DFT results

Crystal & Symmetry & Theory & Remark & Conduction-band effective mass [m_e] \\
\hline
rhombohedral InGa$_{4}$P$_{5}$ & R3m, No. 160 & r²SCAN & - & 0.21 \\
monoclinic Ca$_{6}$SeTe$_{5}$ & C2/m, No. 12 & AM05 & doubtful & 0.36 \\
rhombohedral Al$_{6}$BP$_{7}$ & R3m, No. 160 & GGA-PBEsol & - & 0.22 \\
orthorhombic Al$_{5}$N$_{2}$P$_{3}$ & Imm2, No. 44 & BEEF-vdW & doubtful: the gap is so narrow that the bands may be inverted & 0.23 \\